Simulation summary

[r2SCAN+SOC] PtLaGe [I41md]: density of states within about 0.2 eV of the Fermi level = 0.545 states/eV per atom
[RPBE] Cu2Co [I4/mmm], (110) surface, slab thickness = 8.7 Å: density of states within about 0.2 eV of the Fermi level = 0.802 states/eV per atom, spin polarisation near the Fermi level = -67.97 %, largest spin moment on one atom = 1.785 μB
[DFT-PBEsol] ZrTiN2 [P4/mmm], (110) surface, 6.7 Å film: density of states within about 0.2 eV of the Fermi level = 0.445 states/eV per atom
[revPBE] NiCuZn2 [P4/mmm], (110) surface, 7.7 Å film: density of states within about 0.2 eV of the Fermi level = 0.409 states/eV per atom
[DFT-PBE] B2 RhAl [Pm-3m], (110) surface, 10.6 Å film: density of states within about 0.2 eV of the Fermi level = 0.376 states/eV per atom
[DFT-PBE] Nb2PdS3Se3 [Cm], 2D sheet, N = 2 layers: density of states within about 0.2 eV of the Fermi level = 0.170 states/eV per atom
[DFT-r2SCAN] TaNbN2 [P-6m2], (11-20) surface, 7.3 Å film: density of states within about 0.2 eV of the Fermi level = 0.457 states/eV per atom
[DFT-PBEsol] PtSrSi [P213], (001) surface, slab thickness = 13.1 Å: density of states within about 0.2 eV of the Fermi level = 0.456 states/eV per atom